DFT results

Calculations on NaTl-type LiZn [Fd-3m] with HSE06 (remark: not checked against measurements) yield a SF, summed over both spins of 36.3 Å⁻², a ⟨vF⟩ of 12.4 ×10⁵ m/s and a N(EF) of 0.268 states/(eV atom).
With DD-PBE0 on HSE06 geometries, we obtain for the antimony–carbon complex (Sb_Si–C_i) in diamond cubic Si (charge 0, spin 1/2, about Cs symmetry) a total spin-up minus spin-down population of the C atoms of 0.01 electrons, a total spin-up minus spin-down population of the Sb atoms of 0.04 electrons and a total spin-up minus spin-down population of the Si atoms of 0.95 electrons.
With rev-vdW-DF2, we obtain for CHCCH adsorbed on the N-terminated (10-11) surface of ε-TaN (remark: this method missed its lab check) a formation energy (reference species: CH4(g), H2(g)) of 2.60 eV.
With r2SCAN, we obtain for antipolar orthorhombic (Pbca) HfO2 with Al on 6.25% of the cation sites and compensating vacancies on 1.56% of the O sites (clamped to the polar phase's (111) plane at -2% biaxial strain, in its own lowest orientation, one quasi-random Hf30Al2O63 cell) (remark: not checked against measurements; the polar phase is strongly distorted) an energy relative to the polar o-phase (Pca2_1) film of 4.4 meV per formula unit.
With r2SCAN-D4//PBE0-D3(BJ), we obtain for the gas-phase reaction [WOCl4]2 → 2 WOCl4 (remark: not checked against measurements) a dissociation enthalpy at 298 K of 33.5 kJ mol⁻¹.
Calculations on the aqueous cleavage of the Si-Si bond of Si(OSiH3)2(SiH3)-SiH3 (a cluster model of silicon under its native oxide) by water (3 further explicit waters, in pure water, direct path with no adduct) with PBE0-D3(BJ)/SMD//B3LYP-D4 (remark: this method missed its lab check) yield an activation free energy at 25 °C (largest rise from the reactants or any earlier minimum) of 89.9 kJ mol⁻¹ and a log10 k (Eyring, per bond, k in s⁻¹, 25 °C, pure water) of -3.0.
With LAK on r2SCAN geometries, we obtain for Tl-doped SiGe (F-43m, 6.25% of Si sites substituted, 1.5×10²¹ cm⁻³) (ordered alloy, periodic array of neutral dopants, at the undoped r2SCAN lattice, no spin-orbit coupling) (remark: the same calculation in HSE06 missed its lab check) a Drude effective mass for an equal density of holes in the rigid bands of the undoped host of 0.363 m_e and an unscreened plasma energy of the undoped host in the rigid-band approximation at the same hole concentration of 2.36 eV.
Calculations on a slab model of the orthorhombic Pca21 ZrO2 (101) surface (free-standing, 8 cation layers) (polar axis c, with 4 H2O taken up on each face per 37 Å² cell) with one-shot HSE06 on r2SCAN+rVV10 orbitals and geometries (remark: not checked against measurements; it may have no barrier to the lower form; some molecules are loosely bound and turn easily; sensitive to the arrangement of H; only metastable; the k-mesh can miss a band edge) yield an IE (positive polar face) of 4.75 eV, an ionisation energy at the polarisation's negative face of 7.66 eV, a P+ surface electron affinity of 0.31 eV, an electron affinity (negative polarization face) of 3.21 eV and a calculated electronic band gap (counting any surface states) of 4.4 eV.
With r2SCAN, we obtain for a two-dimensional CuInP2S6 monolayer of the CuInP2S6 type (relaxed from a polar start, dipole pointing up) (remark: the same calculation in r2SCAN+rVV10 missed its lab check; another form is lower than the polar one) a height of the mobile cation above the layer's middle of 1.394 Å.
Calculations on the aqueous cleavage of the Si-O bond of Si(OSiH3)2Cl-OSiH3 (a cluster model of SiO2) by water (helped by H3PO4) (3 further explicit waters, etchant at 1 mol/L, associative path) with ωB97M-V/SMD//B3LYP-D4 (remark: this method missed its lab check) yield an Eel(TS4, Si–O cleavage) − Eel(separated reactants) of -12.1 kJ mol⁻¹ and an electronic energy of the post-reaction complex with respect to the separated reactants of -25.1 kJ mol⁻¹.
With ωB97M-V//ωB97X-D3(BJ), we obtain for gaseous SiH2(NHMe2) (name: (dimethylamine)dihydridosilicon) an energy change on structural relaxation of the cation after vertical ionization of -0.62 eV.
Calculations on the close-packed ledge of type A, with a fourfold microfacet, on (111)-oriented surfaces of Cu [Fm-3m, #225] (unreconstructed, one layer high, from the vicinal (335) surface with terraces 8.0 Å wide, for the Cu atom with 10 neighbours within 3.03 Å) with PBEsol yield an outward displacement from the bulk position normal to the vicinal surface of 0.06 Å, an average bond length change relative to bulk of 0.1 % and a centre of the occupied d band (εd − EF) of -2.67 eV.
With CCSD(T)//ωB97X-D3(BJ), we obtain for the gas-phase electron-impact dissociative ionization e + CF3CH=CHF → F⁺ + CHFCHCF2 + 2e (parent molecule: (E)-1,3,3,3-tetrafluoropropene) a thermochemical threshold Eth(0 K) of 22.36 eV.
Calculations on a Ga atom (bonded to 4 O at 1.77 to 1.90 Å) in amorphous oxide with a metal composition of In:Ga:Zn = 1:3:6 (defect-free, quenched sample 4) with r2SCAN (remark: such values missed their lab check; a learned potential made the glass) yield a ⁷¹Ga quadrupolar coupling constant C_Q of -15.6 MHz and a quadrupole asymmetry parameter η of 0.27.
With PBEsol + Boltzmann transport with a constant mean free path, we obtain for calcium gallium nitride (CaGaN) [P4/nmm, #129] (r2SCAN structure) (remark: not checked against measurements) an orbital contribution to the transverse MR ratio (3-axis avg., B·λ = 100 T·nm) of 0.41 %, an orbital contribution to the transverse MR ratio (3-axis avg., B·λ = 1000 T·nm) of 20 %, a three-axis-averaged longitudinal orbital magnetoresistance at Bλ = 100 T·nm of 0.12 % and a three-axis-averaged longitudinal orbital magnetoresistance at Bλ = 1000 T·nm of 3.9 %.
Calculations on the reaction Al(iPr-amd)I* → AlI* + iPr-amd* on Al/Ni-terminated NiAl(110) (iPr-amd: N,N'-diisopropylacetamidinate) with harmonic transition-state theory on RPBE//rev-vdW-DF2 (remark: the saddle has no imaginary mode on a rigid slab; the barrier may be far too high, as the path may not begin at the reactant's lowest pose; DFT didn't follow the whole path) yield a lg(k_rev/s⁻¹) at 300 °C, site-normalised, unit coverages of 7.5.
With LAK + Boltzmann transport with a constant relaxation time, we obtain for the Sc-Cu compound ScCu2 [I4/mmm, #139] (r2SCAN structure) (remark: the same calculation in r2SCAN missed its lab check on Hall coefficients for a constant mean free path) an initial slope dρ_H/dB of the ordinary Hall resistivity for B ∥ a at 295 K (negative if electron-like) of -2.70 ×10⁻¹⁰ m³/C, an ordinary Hall coefficient R0 in the low-field limit (T = 295 K, H ∥ c, negative for electrons) of 1.40 ×10⁻¹⁰ m³/C and a low-field ordinary Hall constant at 295 K, averaged over field directions (positive if hole-like) of -1.33 ×10⁻¹⁰ m³/C.
With PBEsol, we obtain for the Sc-Os compound ScOs2 [P63/mmc, #194] (r2SCAN structure) a ⟨vF⟩ of 3.51 ×10⁵ m/s.
With HSE06 on r2SCAN geometries, we obtain for an O atom (bonded to 3 In and 1 Zn; 3.45 Å from the defect) at interstitial H (charge -1; as H on metal; nearest metals In at 1.8 Å, Zn at 1.9 Å, In at 2.3 Å, Ga at 2.5 Å and Zn at 3.4 Å) in amorphous In-Ga-Zn oxide (In:Ga:Zn = 5:1:3) (remark: such values missed their lab check; a learned potential made the glass; usually not the lowest form at this charge; the sign means little, as η is near 1) a C_Q (e²qQ/h) of ¹⁷O of -1.85 MHz.
With r2SCAN-D4/SMD//B3LYP-D4, we obtain for the aqueous cleavage of the Si-N bond of Si(NH2)2(OH)-N(SiH3)2 (a cluster model of silicon nitride) by acid hydrolysis with H3O⁺ (3 further explicit waters, etchant at 1 mol/L, associative path) (remark: this method missed its lab check) a Gibbs energy ΔG at 25 °C of the third intermediate (an adduct) referenced to infinitely separated reactants of -36.0 kJ mol⁻¹, a Gibbs free energy change at 25 °C from the separated reactants to transition state 4 (in which 3 H transfers occur) of -5.4 kJ mol⁻¹, a ΔG(INT4) vs. separated reactants (adduct, 25 °C) of -44.1 kJ mol⁻¹, a Gibbs energy change from the separated reactants to the fifth transition state (Si–N bond rupture) at 25 °C of -36.0 kJ mol⁻¹ and a ΔGPC relative to isolated reactants (T = 25 °C) of -103.0 kJ mol⁻¹.
With rev-vdW-DF2, we obtain for the reaction Ru(acac)2(CO)2* → Ru(acac)(CO)2* + acac* on Ru(0001) precovered with 7.5 H per nm² (1.59 nm² cell, acac: acetylacetonate) (remark: this method missed its lab check on clean surfaces' barriers; any barrier to entering the layer is left out; the saddle is mainly another motion than the bond's breaking) a transition-state level on the energy profile, with the gas-phase reactant as zero of -1.91 eV.
With rev-vdW-DF2, we obtain for the reaction Al(iPr-amd)(CH3)* → Al(iPr-amd)* + CH3* on Al-terminated θ-CuAl2(001) (iPr-amd: N,N'-diisopropylacetamidinate) a d(Al–C) at the transition state for the bond being cleaved of 2.67 Å, a magnitude of the TS imaginary frequency with the slab atoms held fixed of 67 cm^-1, a transition-state net Bader charge of the adsorbate of -0.01 e and a ZPVE correction to the forward barrier height of 0.01 eV.
With r2SCAN-D4//ωB97X-D3(BJ), we obtain for the gas-phase dissociative ionization e⁻ + Sc(SiH3)Cl2 → Sc(SiH3)Cl + Cl⁺ + 2 e⁻ (remark: not checked against measurements) a thermochemical threshold Eth(0 K) of 18.39 eV.
With r2SCAN+rVV10, we obtain for a C atom (in a molecule with no bond to the surface; bonded to 3 F and C) of intact adsorbed CF3COOH on amorphous SiO2 bearing 4.1 silicon-bound CH3 groups per square nanometer (coverage 0.69 per nm²) (remark: one small patch, and a learned potential made the glass) a shortest C–F bond length of 1.33 Å, a C-F bond length (max) of 1.34 Å, a d(C–C) of 1.54 Å and a vertical position with respect to the top non-H surface atom prior to adsorption of -0.7 Å.